Calculated properties

DFT (PBEsol) run on NbGe2O6 (space group P-31m) (remark: doubtful: a missing or small moment may come from starting with too little spin, or none) finished: incompressibility = 234 GPa
PET-OMat-S (machine-learned potential) run on Rb₃VSeTe₃ (space group R3m), on the lattice of Rb3NbSeTe3 finished: incompressibility = 9 GPa
PET-OMat-S (machine-learned potential) run on MgY₂S₃ (space group P-3m1) finished: incompressibility = 80 GPa
PET-OMAD-S (machine-learned potential) run on Na₂AgBiS₄ (space group P2) finished: incompressibility = 34 GPa
DFT (PBEsol) run on Ca3ZnO (space group Pm-3m) finished: incompressibility = 51 GPa
WC run on rutile HfO2 (space group P42/mnm) finished: incompressibility = 232 GPa [experiment: HfO2 (PbCl2 type, Pnma): bulk modulus = 340 GPa]
r2SCAN meta-GGA run on Y₂RePt₃Si₄ (space group P-4m2) finished: incompressibility = 175 GPa
PET-OMAD-S (machine-learned potential) run on SrNa₂S₂ (space group I4/mmm), on the lattice of SrAg2S2 finished: incompressibility = 60 GPa
DFT (PBEsol) run on Cu (space group Fm-3m) finished: incompressibility = 164 GPa [experiment: bulk modulus = 137 GPa (300 K)]
SevenNet-0 (machine-learned potential) run on Na₂Cr₂O₇ (space group C2/m) finished: incompressibility = 27 GPa
SOGGA run on CdRhTe (space group F-43m) finished: incompressibility = 114 GPa
SevenNet-l3i5 (machine-learned potential) run on PtSi4 (space group Ccce) finished: incompressibility = 118 GPa
MACE-MPA-0 (machine-learned potential) run on Sn₃ZrO (space group Pm-3m) finished: incompressibility = 139 GPa
PET-OMat-S (machine-learned potential) run on NaCa2Fe2N3 (space group Cc) finished: incompressibility = 64 GPa
rVV10 run on ZrTe₅ (space group Cmcm) finished: incompressibility = 25 GPa
DFT (PBEsol) run on Ta₂MoAl₇Co (space group Cm) finished: incompressibility = 149 GPa
PBEsol+D3(BJ) run on BaSrO4 (space group C2/m) finished: incompressibility = 65 GPa
MACE-MPA-0 (machine-learned potential) run on SrCaSn₄O₁₀ (space group P1) finished: incompressibility = 117 GPa
PET-OMat-S (machine-learned potential) run on NpN (space group Fm-3m) finished: incompressibility = 135 GPa
HSE12s run on Sr₂Zn₂GeSn (space group P-6m2) finished: incompressibility = 43 GPa
PET-OMat-S (machine-learned potential) run on Mn2CSb (space group P63/mmc) finished: incompressibility = 112 GPa
r2SCAN meta-GGA run on Cu₄InSn₂Sb (space group Pmm2) finished: incompressibility = 82 GPa
SevenNet-0 (machine-learned potential) run on Cs₂BaCdAs₂ (space group C2) finished: incompressibility = 13 GPa
r2SCAN meta-GGA run on V₂WNb₂ (space group R-3m) finished: incompressibility = 204 GPa
HSE06 hybrid DFT run on Nb₄CrMoB₄ (space group P4/m) finished: incompressibility = 284 GPa
MACE-MPA-0 (machine-learned potential) run on Ca₂AuO₂I (space group R-3m) finished: incompressibility = 56 GPa
MACE-MPA-0 (machine-learned potential) run on Ga₅B₂P₄Sb₃ (space group R3m) finished: incompressibility = 73 GPa
r2SCAN meta-GGA run on Au₂Bi₃ (space group P6₃/mmc) finished: incompressibility = 76 GPa
PET-OMAD-S (machine-learned potential) run on CdPb₄S₄Se (space group R3m) finished: incompressibility = 56 GPa
PET-MAD-S 1.6+D3(BJ) (machine-learned potential) run on ScB₄As₅ (space group I-4) finished: incompressibility = 103 GPa
PET-OMat-S (machine-learned potential) run on CrFe₂Si₃ (space group Cmmm) finished: incompressibility = 145 GPa
r2SCAN meta-GGA run on LiZrRhSn (space group F-43m) finished: incompressibility = 134 GPa